Simulation summary

B5P2AsSb2 (space group C2) / HSE06 (remark: doubtful: it includes the strain energy of another functional's geometry) / heat of formation -0.04 eV per atom
BaTiO3 (BTO) (space group C2221) / SevenNet-0+D3(BJ) (machine-learned potential) / heat of formation -3.22 eV per atom [experimental value: BaTiO3 (P4mm): formation enthalpy -1659.8 kJ/mol (298 K)]
NiAg2Cu4 (space group Cm) / r²SCAN / heat of formation 0.14 eV per atom
LiFeTi2O6 (space group R3) / r²SCAN (remark: not the ground state) / heat of formation -2.76 eV per atom
ZrAuZn2 (space group F-43m) / PBEsol / heat of formation -0.37 eV per atom
MgCuP (space group P63mc) / r²SCAN / heat of formation -0.46 eV per atom
CoAu2CuSn4 (space group P3m1) / HSE06 (remark: doubtful: it includes the strain energy of another functional's geometry) / heat of formation 0.00 eV per atom
Ru7CuAl6 (space group P4/mmm) / PET-OMat-S (machine-learned potential) / heat of formation -0.46 eV per atom
YSI (space group Pmmn), two-dimensional crystal, 1 layer thick / LDA (remark: doubtful: it includes the strain energy of another functional's geometry) / heat of formation -2.12 eV per atom
Ca2SnSiO6 (space group C2/m) / MACE-MPA-0 (machine-learned potential) / heat of formation -2.58 eV per atom
BaSr2Fe3O9 (space group P-3m1) / HSE06 / heat of formation -2.02 eV per atom
Ta4MoC4 (space group I4/m) / BEEF-vdW (remark: doubtful: it includes the strain energy of another functional's geometry) / heat of formation -0.58 eV per atom